Calculated properties

Formula; System; Theory; Remark; Result
amorphous InGaZnO4 capped with amorphous SiO2; "In atom (bonded to 6 O at 2.03 to 2.37 Å; 3.2 Å from the defect's centre; 1.8 Å into the amorphous InGaZnO4 from the interface) at a Ga vacancy with added H (charge -2; 3.0 Å into the amorphous InGaZnO4 from the interface) in a stack"; HSE06 ΔSCF; "atoms' shifts narrowly missed their lab check; one small model of the interface; includes a wider rearrangement of the stack"; core-level In 3d binding-energy shift (relative to the same atom without the defect) -0.15 eV
In-Ga-O in the amorphous phase (In:Ga at. ratio 1:2); "In atom (with a share of the trapped electrons; neighbours O at 2.15, 2.21, 2.26, 2.41 and 2.58 Å; nearest metal Ga at 2.79 Å; 1.75 Å from the defect) at an O vacancy (charge 0; the missing O was bonded to 2 In and 1 Ga; nearest metals Ga at 1.5 Å, In at 1.8 Å, In at 2.3 Å, Ga at 3.4 Å and Ga at 3.4 Å)"; HSE06 ΔSCF on r²SCAN geometries; "not checked against measurements; a learned potential made the glass"; core-level In 3d binding-energy shift (relative to its element's mean in the defect-free film) -0.09 eV
a-InGaZnO (In:Ga:Zn = 2:1:3); "In atom (neighbours O at 2.08, 2.21, 2.24 and 2.27 Å; H at 1.79 Å; nearest metal In at 3.31 Å; 1.79 Å from the defect) at an O vacancy holding one H (charge +1; as H on metal; the missing O was bonded to 3 In and 1 Zn; nearest metals In at 2.0 Å, Zn at 2.3 Å, In at 2.4 Å, In at 2.5 Å and Zn at 2.8 Å)"; r²SCAN ΔSCF; "not checked against measurements; a learned potential made the glass; without the cell's charged background, about 0.2 eV higher per unit of positive charge"; core-level In 3d binding-energy shift (relative to its element's mean in the defect-free film) 0.38 eV
amorphous In-Ga-Zn oxide (In:Ga:Zn = 2:3:1); "In atom (neighbours O at 2.07, 2.09, 2.19, 2.20 and 2.21 Å; nearest metal Ga at 3.22 Å; 1.98 Å from the defect) at an O vacancy (charge +2; the missing O was bonded to 1 In and 2 Ga; nearest metals Ga at 2.0 Å, In at 2.0 Å, Ga at 3.0 Å, Ga at 3.1 Å and Ga at 3.5 Å)"; LAK ΔSCF on r²SCAN geometries; "not checked against measurements; a learned potential made the glass; without the cell's charged background, about 0.2 eV higher per unit of positive charge"; core-level In 3d binding-energy shift (relative to its element's mean in the defect-free film) 0.40 eV
a-InGaZnO (In:Ga:Zn = 1:1:2); "In atom (with a share of the trapped electrons; neighbours O at 2.10, 2.20 and 2.21 Å; nearest metal In at 2.86 Å; 1.7 Å from the defect) at an O vacancy with one H 3.1 Å away (charge -1; as H on metal; the missing O was bonded to 1 In, 1 Ga and 2 Zn; the metals nearest to the vacant site are In at 1.7 Å, In at 2.1 Å, Zn at 2.2 Å, Ga at 2.7 Å and Zn at 3.2 Å)"; HSE06 ΔSCF on r²SCAN geometries; "not checked against measurements; a learned potential made the glass; metals trap two of the electrons, and in HSE06 such forms are almost never as stable as charge +1; includes a lasting rearrangement of the glass; without the cell's charged background, about 0.2 eV higher per unit of positive charge"; core-level In 3d binding-energy shift (relative to its element's mean in the defect-free film) -0.18 eV
amorphous In-Ga-Zn oxide (In:Ga:Zn = 3:1:1); "In atom (with a share of the trapped electrons; neighbours O at 2.15, 2.15, 2.21, 2.26 and 2.29 Å; nearest metal Ga at 3.02 Å; 2.08 Å from the defect) at an O vacancy (charge 0; the missing O was bonded to 4 In; nearest metals In at 1.8 Å, In at 2.1 Å, In at 2.4 Å, In at 2.6 Å and In at 3.8 Å)"; r²SCAN ΔSCF; "not checked against measurements; a learned potential made the glass"; core-level In 3d binding-energy shift (relative to its element's mean in the defect-free film) -0.08 eV
a-InGaZnO (In:Ga:Zn = 2:1:1); "In atom (neighbours O at 2.08, 2.11, 2.12, 2.13 and 2.17 Å; nearest metal Zn at 2.96 Å; 2.32 Å from the defect) at an O vacancy (charge +2; the missing O was bonded to 2 In and 1 Ga; nearest metals In at 2.0 Å, In at 2.3 Å, Ga at 2.5 Å, In at 3.1 Å and In at 3.4 Å)"; HSE06 ΔSCF on r²SCAN geometries; "not checked against measurements; a learned potential made the glass; includes a lasting rearrangement of the glass; without the cell's charged background, about 0.2 eV higher per unit of positive charge"; core-level In 3d binding-energy shift (relative to its element's mean in the defect-free film) 0.21 eV
In-Ga-O in the amorphous phase (In:Ga at. ratio 2:1); "In atom (neighbours O at 2.08, 2.18, 2.19, 2.21 and 2.27 Å; H at 1.91 Å; nearest metal Ga at 3.11 Å; 1.91 Å from the defect) at an O vacancy holding two H (charge 0; as two H on metals; the missing O was bonded to 4 In; nearest metals In at 2.2 Å, In at 2.2 Å, In at 2.3 Å, In at 2.4 Å and Ga at 3.7 Å)"; HSE06 ΔSCF on r²SCAN geometries; "not checked against measurements; a learned potential made the glass"; core-level In 3d binding-energy shift (relative to its element's mean in the defect-free film) -0.19 eV
amorphous In-Zn oxide (In:Zn = 5:1); "In atom (neighbours O at 2.10, 2.11, 2.20 and 2.21 Å; H at 1.83 Å; nearest metal Zn at 3.18 Å; 1.83 Å from the defect) at two interstitial H from a split H2 (charge 0; as one H on metal and a hydroxyl; the metals nearest to either H are In at 1.8 Å, Zn at 2.3 Å, Zn at 2.4 Å, In at 2.8 Å and In at 2.8 Å)"; r²SCAN ΔSCF; "not checked against measurements; a learned potential made the glass"; core-level In 3d binding-energy shift (relative to its element's mean in the defect-free film) -0.38 eV
a-InGaZnO (In:Ga:Zn = 4:1:1); "In atom (with a share of the trapped electrons; neighbours O at 2.19, 2.32, 2.33 and 2.62 Å; nearest metal In at 2.94 Å; 1.34 Å from the defect) at an O vacancy (charge 0; the missing O was bonded to 2 In and 1 Ga; nearest metals In at 1.3 Å, In at 1.9 Å, Ga at 2.6 Å, Zn at 3.1 Å and In at 3.9 Å)"; LAK ΔSCF on r²SCAN geometries; "not checked against measurements; a learned potential made the glass"; core-level In 3d binding-energy shift (relative to its element's mean in the defect-free film) 0.10 eV
In-Ga-O in the amorphous phase (In:Ga at. ratio 3:1); "In atom (neighbours O at 2.11, 2.14, 2.27, 2.28 and 2.37 Å; H at 1.84 Å; nearest metal Ga at 3.30 Å; 1.84 Å from the defect) at interstitial H (charge -1; as H on metal; nearest metals In at 1.8 Å, In at 2.1 Å, In at 2.8 Å, In at 2.9 Å and In at 3.5 Å)"; LAK ΔSCF on r²SCAN geometries; "not checked against measurements; a learned potential made the glass; usually not the lowest form at this charge; without the cell's charged background, about 0.2 eV higher per unit of positive charge"; core-level In 3d binding-energy shift (relative to its element's mean in the defect-free film) 0.00 eV
amorphous In-Ga-Zn oxide (In:Ga:Zn = 3:2:1); "In atom (with a share of the trapped electrons; neighbours O at 2.13, 2.14, 2.35, 2.37 and 2.48 Å; nearest metal In at 2.98 Å; 5.54 Å from the defect) at interstitial H (charge -1; as a hydroxyl; nearest metals Ga at 2.5 Å, Ga at 2.6 Å, Ga at 2.6 Å, In at 2.8 Å and In at 2.8 Å)"; LAK ΔSCF on r²SCAN geometries; "not checked against measurements; a learned potential made the glass; it may ionize in a larger cell; metals trap two of the electrons, and in HSE06 such forms are almost never as stable as charge +1; includes a lasting rearrangement of the glass; without the cell's charged background, about 0.2 eV higher per unit of positive charge"; core-level In 3d binding-energy shift (relative to its element's mean in the defect-free film) -0.51 eV